Computed values

- α-cristobalite SiO2(101) with 4.9 single silanols per nm², band of the Hf-O stretch of OH bonded to Hf and Ta (mixed with the Ta-O stretch of OH bonded to Hf and Ta; one mode per cell) at the reacting site after the step Ta-O-H* + HfCl4 → Ta-O-HfCl3* + HCl (earlier: TaCl5 binds at O-H and loses Cl as HCl, then H2O replaces the grafted group's Cl with OH, releasing HCl (four times)), 1.6 nm² cell: r²SCAN+rVV10 (remark: the product may have lower forms) average length of the bonds undergoing the stretching vibration 2.144 Å, axial component of the bond's Cartesian interatomic force constant 7.0 eV/Å², participation of the named motion in the band 61 %
- pristine Ru(0001), band of the symmetric C-H stretch of CH3 bonded to three Ru (one mode per cell) at the reacting site after the step AlMe2(OiPr) → AlMe(OiPr)* + Me*, slab model with a cell area of 1.0 nm²: r²SCAN+rVV10 (remark: the product may have lower forms) average length of the bonds undergoing the stretching vibration 1.119 Å, axial component of the bond's Cartesian interatomic force constant 24.1 eV/Å²
- α-Al2O3(0001) surface without adsorbates, band of the antisymmetric Mo-F stretch of F bonded to Mo (one mode per cell) at the reacting site after the step MoF6 → MoF5* + F*, slab model with a cell area of 1.4 nm²: HSE06-D3(BJ) (remark: the product may have lower forms) average length of the bonds undergoing the stretching vibration 1.840 Å
- amorphous InGaZnO4 with 6.9 OH per nm², band of the O-H stretch of OH bonded to Ga (one mode per cell) at the reacting site before the step O-H* + O-SiMe2(NMe2)* → (O)2SiMe2* + HNMe2 (earlier: SiMe2(NMe2)2 binds at O-H and loses NMe2 as HNMe2), 1.2 nm² cell: r²SCAN+rVV10 (remark: one small patch, and a learned potential made the glass) average length of the bonds undergoing the stretching vibration 0.963 Å, axial component of the bond's Cartesian interatomic force constant 49.5 eV/Å²
- zinc-blende ZnS(110), with one H2S for each top Zn, a third of them split into SH and H, band of the S-H stretch of weakly hydrogen-bonded SH2 bonded to Zn (the higher in wavenumber of 2 such; one mode per cell) at the reacting site after the step S-H* + MoO2Cl2 → S-MoO2Cl* + HCl, 1.2 nm² cell: rev-vdW-DF2 (remark: the product may have lower forms) average length of the bonds undergoing the stretching vibration 1.371 Å
- otherwise H-covered Si(001)-2×1, band of the antisymmetric Si-H stretch of SiH3 bonded to C (mixed with the antisymmetric Si-H stretch of SiH3 bonded to Si; one mode per cell) at the reacting site after the step Si2H6(g) → SiH3* + SiH3* (at the two atoms of one dimer (bare Si and bare C)), 2.4 nm² cell: rev-vdW-DF2 (remark: the product may have lower forms) average length of the bonds undergoing the stretching vibration 1.496 Å
- pristine Ir(111), band of the symmetric Ir-O stretch of O bonded to three Ir (one mode per cell) at the reacting site after the step RuO4 → RuO3* + O*, slab model with a cell area of 1.0 nm²: rev-vdW-DF2 (remark: the product may have lower forms) average length of the bonds undergoing the stretching vibration 2.058 Å
- clean Si0.25Ge0.75(001)-2×1, band of the symmetric P-H stretch of PH2 bonded to Si (one mode per cell) at the reacting site after the step PH3(g) → PH2* + H* (at the two atoms of one dimer (bare Si and bare Si)), slab model with a cell area of 2.5 nm²: PBEsol (remark: the product may have lower forms) average length of the bonds undergoing the stretching vibration 1.439 Å
- pristine Mo(110), band of the symmetric Si-C stretch of CH3 bonded to Mo and Si (one mode per cell) at the reacting site after the step SiMe3(NMe2) → SiMe3* + NMe2*, slab model with a cell area of 1.1 nm²: PBEsol (remark: the product may have lower forms) average length of the bonds undergoing the stretching vibration 1.923 Å
- (0001) surface of β-Si3N4 bearing 6.0 NH2 and 6.0 NH per square nanometer, band of the symmetric N-H stretch of hydrogen-bonded NH2 bonded to Si (mixed with the N-H stretch of weakly hydrogen-bonded NH bonded to two Si; one mode per cell) at the reacting site after the step N-H* + N-Hf(NH2)3* → (N)2Hf(NH2)2* + NH3 (earlier: HfCl4 binds at N-H and loses Cl as HCl, then NH3 replaces the grafted group's Cl with NH2, releasing HCl (three times)), slab model with a cell area of 1.5 nm²: r²SCAN+rVV10 (remark: the product may have lower forms) average length of the bonds undergoing the stretching vibration 1.017 Å, axial component of the bond's Cartesian interatomic force constant 39.2 eV/Å², participation of the named motion in the band 70 %, H···N hydrogen-bond length 2.13 Å
- m-HfO2(-111) surface without adsorbates, band of the Si-O stretch of O bonded to two Hf and Si (one mode per cell) at the reacting site after the step SiCl4 → SiCl3* + Cl*, slab model with a cell area of 1.3 nm²: PBEsol (remark: the product may have lower forms) average length of the bonds undergoing the stretching vibration 1.615 Å
- GaN(10-10) with 1 ML NH2 atop surface Ga and 1 ML H atop surface N (one per site), band of the antisymmetric Hf-Cl stretch of Cl bonded to Hf (mixed with the skeletal bend at Ga bonded to four N; one mode per cell) at the reacting site after the step N-H* + HfCl4 → N-HfCl3* + HCl, slab model with a cell area of 1.0 nm²: PBEsol (remark: the product may have lower forms) average length of the bonds undergoing the stretching vibration 2.442 Å